{"compound": "CaAg2F6", "space_group": "P-1", "method": "hybrid DFT (HSE06)", "maximum absolute site-projected moment within Ag spheres [Bohr magnetons]": 0.62, "maximum absolute site-projected moment within F spheres [Bohr magnetons]": 0.11}
{"compound": "TaNbIrPd", "space_group": "Pmmm", "method": "DFT (r2SCAN)", "EFG tensor eigenvalue Vzz for Ir [×10²¹ V/m²]": -7.25, "electric field gradient asymmetry η at the iridium nucleus": 0.02, "unsigned quadrupole coupling constant (QCC) of Ir [MHz]": 143, "highest Ir NQR frequency [MHz]": 71.6}
{"compound": "Y4C2P", "space_group": "Cmcm", "method": "DFT (r2SCAN)", "formation energy per atom [eV per atom]": -0.85}
{"compound": "BaGe4O9", "space_group": "P321", "system": "Sb at the Ge position, under growth conditions most conducive to the defect, on the 1a site at (0, 0, 0)", "method": "r2SCAN with HSE06 band edges", "defect formation energy at the valence band maximum (q = +1) [eV]": -3.13, "defect formation energy at the valence band maximum (q = -1) [eV]": 5.69}
{"compound": "Co3Pd", "space_group": "I4/mmm", "method": "r2SCAN+SOC", "magnetic anisotropy energy density [MJ/m³]": -0.39, "MCA energy [meV per magnetic atom]": -0.039}
{"compound": "rock salt AgBr", "system": "based on the r2SCAN crystal structure", "method": "G₀W₀@PBE", "calculated band-gap energy [eV]": 2.26, "lab value": "band gap = 2.6 eV (NaCl structure, 298 K)"}
{"compound": "MnIn(BF4)2", "space_group": "P-3m1", "method": "r2SCAN+SOC", "orbital moment of Mn for c-axis magnetisation [Bohr magnetons]": 0.001, "orbital moment of In for c-axis magnetisation [Bohr magnetons]": 0.004, "orbital contribution to the Mn magnetic moment with spins oriented along the a axis [Bohr magnetons]": 0.003, "orbital contribution to the In magnetic moment with spins oriented along the a axis [Bohr magnetons]": -0.071}
{"compound": "BaMg2Sb2(0001) (P-3m1)/silica(01-11) (P3_221)", "method": "r2SCAN+rVV10", "interfacial work of separation [J/m^2]": 0.88, "dipole-induced potential shift at the interface [eV]": -0.33}
{"compound": "SrAu2Zn4", "space_group": "P4_2/mnm", "system": "Mössbauer hyperfine parameters of 197Au", "method": "DFT (r2SCAN)", "quadrupole splitting ΔEQ of Au [mm/s]": 3.34, "EFG tensor eigenvalue Vzz for Au [×10²¹ V/m²]": 31.5, "electric field gradient asymmetry η at the gold nucleus": 0.06}
{"compound": "BaAuAl2", "space_group": "R-3m", "method": "DFT (r2SCAN)", "unsigned quadrupole coupling constant (QCC) of Au [MHz]": 261, "highest Au NQR frequency [MHz]": 130}
{"compound": "TiNiIr", "space_group": "P63/mmc", "method": "DFT (r2SCAN)", "EFG tensor eigenvalue Vzz for Ir [×10²¹ V/m²]": -22.2, "electric field gradient asymmetry η at the iridium nucleus": 0.00, "unsigned quadrupole coupling constant (QCC) of Ir [MHz]": 438, "highest Ir NQR frequency [MHz]": 219}
{"compound": "AlInAs2(001) (P-4m2) [zincblende (100)] covered by magnesium silicon arsenide (001) (I-42d), coincidence cell 2", "method": "r2SCAN+rVV10", "remark": "not checked against measurements", "valence band offset of MgSiAs2 with respect to AlInAs2 [eV]": -0.17, "conduction band offset of MgSiAs2 with respect to AlInAs2 [eV]": 0.14}